First-principles data

Cu₃SrO₄ (Cmmm, orthorhombic) by r²SCAN+rVV10 -> net moment 0.00 μB/atom